{"compound": "the reaction CoCl2* + Si* → CoCl* + SiCl* on Si-terminated CoSi2(111)", "method": "rev-vdW-DF2", "Co-Cl bond length in the transition state (breaking bond) [Å]": 3.50, "d(Cl–Si) at the transition state for the incipient bond [Å]": 2.96, "ν_imag of the transition state (magnitude, slab frozen) [cm^-1]": 109, "net charge on the adsorbate at the saddle point (Bader partitioning) [e]": -1.05, "ZPE correction to the forward barrier [eV]": -0.01}
{"compound": "Al2Ca", "space_group": "Fd-3m", "system": "N interstitial", "method": "LAK + defect scattering theory", "remark": "not checked against measurements", "residual resistivity per atomic percent in the dilute limit [μΩ cm per at.%]": 16.3}
{"compound": "amorphous Si3N4 bearing 4.3 fluorine atoms and 4.3 NH groups per square nanometer", "system": "full inhibitor layer of aniline (bound by aniline → C6H6N* + H*, opening a bond of the surface), 3.4 molecules per nm² in a 1.16 nm² surface cell", "method": "r2SCAN+rVV10", "remark": "one patch of a glass that a learned potential made; the slab has a lower form; this layer may not form", "energy of the highest occupied electronic state of the slab with respect to the vacuum level [eV]": -5.18, "E_CBM − E_vac of the slab [eV]": -1.24}
{"compound": "SiHCl adsorbed on the Rh(111) surface", "method": "optB88-vdW//rev-vdW-DF2", "remark": "the same calculation in rev-vdW-DF2 missed its lab check", "formation energy relative to SiH4(g), HCl(g) and H2(g) [eV]": -2.62}
{"compound": "the reaction HCOOH* → CHOH* + O* on Ni(111)", "method": "harmonic transition-state theory on rev-vdW-DF2", "remark": "this method missed its lab check on barriers", "log10 of the forward rate constant in s⁻¹ at 200 °C": 0.9, "log10 of the forward rate constant in s⁻¹ at 300 °C": 2.8, "log10 of the forward rate constant in s⁻¹ at 400 °C": 4.1, "log₁₀(k_−1/s⁻¹), reverse step, per site with θ = 1 for each reacting adsorbate, T = 300 °C": 3.6, "log10 of the fraction of gas-phase collisions with the surface that lead to reaction at 300 °C": -8.0}
{"compound": "single Ru adatom on Ru(0001) with a 3:1 Ru:Al mixed surface layer", "method": "PBEsol", "remark": "functionals disagree on its spin; the added element's arrangement is assumed", "closest Ru separation at the energetically most favourable adsorption site [Å]": 2.35, "adsorption height at the most stable site, measured from the clean surface's topmost atom [Å]": 1.50, "Bader charge at the most stable site [e]": -0.09, "adatom spin moment magnitude (Hirshfeld) at the preferred adsorption site [μB]": 0.00}
{"compound": "zinc-blende SiGe", "space_group": "F-43m", "system": "B–vacancy defect pair (B_Si–V_Ge), atomically ordered alloy, net magnetization 1 μB/cell (q = 0), 0 μB/cell (q = -1)", "method": "DD-r2SCAN", "remark": "the same atoms are lower as another defect; the spin is unsure; a lower electronic state was found; such values missed their lab check", "Franck–Condon energy EFC in final charge state 0, from the ground-state geometry of initial charge state -1 [eV]": 0.25, "S (q = 0, from the q = -1 geometry)": 19, "effective harmonic phonon energy of the q = 0 potential energy curve in the 0/-1 configuration coordinate diagram [meV]": 13, "Franck–Condon energy EFC in final charge state -1, from the ground-state geometry of initial charge state 0 [eV]": 0.31, "S (q = -1, from the q = 0 geometry)": 22, "effective harmonic phonon energy of the q = -1 potential energy curve in the 0/-1 configuration coordinate diagram [meV]": 14}
{"compound": "gaseous SiCl3(acac)", "system": "name: (acetylacetonato)trichlorosilane", "method": "r2SCAN-D4//ωB97X-D3(BJ)", "remark": "not checked against measurements", "ionization energy without geometry relaxation [eV]": 9.06, "adiabatic ionisation energy (cation relaxes to weakly associated fragments) [eV]": 8.73, "vertical electron affinity (VEA) [eV]": 1.10, "adiabatic EA [eV]": 1.70, "anion vertical detachment energy [eV]": 2.08}
{"compound": "elemental silicon", "space_group": "Fd-3m", "system": "ordered alloy with magnesium at a site fraction x = 1/16 on the silicon sublattice, neutral Si15Mg supercell, space group F-43m, uniaxial tension along [111], all other stress components relaxed", "method": "r2SCAN", "volume change at 1% tensile strain [%]": 0.4, "volume change at 2.5% tensile strain [%]": 0.9, "volume change at 5% tensile strain [%]": 1.9, "volume change at 7.5% tensile strain [%]": 3.2, "volume change at 10% tensile strain [%]": 4.8, "volume change at 12.5% tensile strain [%]": 6.5}
{"compound": "Mo(110) slab with a p(2×1) array of O adatoms in threefold-coordinated hollows (½ monolayer)", "system": "surface Mo atom (bonded to O and 10 Mo, and to Cl of the adsorbate; 1.1 Å below the adsorbate-free surface's top heavy atom; one of 2 alike) beside adsorbed atomic Cl, θ = 0.89 nm⁻²", "method": "r2SCAN+rVV10", "interatomic distance between bonded Mo and O atoms [Å]": 2.07, "shortest Mo-Mo bond distance [Å]": 2.61, "maximum bond distance r_max(Mo–Mo) [Å]": 3.22, "Mo–Cl bond length to the adsorbate [Å]": 2.65}
{"compound": "Cu2O(100) with 5.6 bridging OH per nm² (a model of copper's native oxide)", "system": "reaction AcOH → OAc* + H* (by O-H scission; AcOH = acetic acid), 1.43 nm² cell, gas at 10 Pa", "method": "transition-state theory on rev-vdW-DF2//r2SCAN+rVV10", "remark": "this method missed its lab check on sticking probabilities; with estimated vibrations", "log k (base 10, k in s⁻¹) for the surface reaction from the adsorbed state at 250 °C": 8.3}
{"compound": "NH2/NH3-terminated AlN(0001) (3:1 ratio, all surface Al atoms capped)", "system": "band of the rock of NH2 bonded to Al (the 3rd highest in wavenumber of 3 such; 2 modes per cell), supercell cross-section 1.0 nm²", "method": "r2SCAN+rVV10", "remark": "not checked against measurements; the slab has an unscreened polarization field", "infrared band strength per cell for out-of-plane polarisation [km/mol]": 0.3}
{"compound": "Al-doped rocksalt Ga0.75Sc0.25N with 25% of the cation sites substituted", "system": "unstressed, disorder represented by a single Ga24Sc12Al12N48 quasirandom cell", "method": "LDA", "a-axis lattice constant [Å]": 4.216}
{"compound": "amorphous 3:1:1 indium-gallium-zinc oxide", "system": "nearest metal to an H on metal at interstitial H (charge -1)", "method": "LAK ΔSCF on r2SCAN geometries", "remark": "not checked against measurements; a learned potential made the glass; some sites include a lasting rearrangement of the glass; most sites probably have a lower form", "1-sigma scatter of the Zn 2p core-electron binding energy shift (ΔCEBE) across 4 sites where the atom concerned is zinc [eV]": 0.27}
{"compound": "gaseous Ag(acnac)", "system": "acnac: 4-methylamino-3-penten-2-onato", "method": "PBE0-D3(BJ)", "μ [D]": 2.62, "HOMO energy level [eV]": -5.59, "calculated frontier orbital energy gap [eV]": 3.83, "zero-point vibrational energy [kJ/mol]": 400.0, "molar entropy under standard conditions of pressure, 298 K [J/(mol K)]": 435, "harmonic vibrational frequency of the most intense IR band [cm^-1]": 1526}
{"compound": "aqueous SiF3-SnH3 + HF reaction (Si–Sn cleavage, SiGeSn cluster model)", "system": "explicit solvation by 3 further H2O, 1 mol dm⁻³ etchant, by an associative mechanism", "method": "LC-ωPBE-D3(BJ)/SMD//B3LYP-D4", "remark": "this method missed its lab check; in ωB97M-V/SMD it lies below a neighboring minimum, so is no barrier from that side", "ΔG(TS4) vs. separated reactants (H transfer, 25 °C) [kJ/mol]": 50.3}